Calculated properties

| Compound | Case | Theory | Remark | Shortest bond from adsorbate H to surface Pt [Å] |
|---|---|---|---|---|
| atomic H adsorbed on Pt(111), with a quarter layer of O in fcc hollows (2×2) | coverage 0.94 per nm² | r2SCAN+rVV10 | the program warned about an electronic state | 1.55 |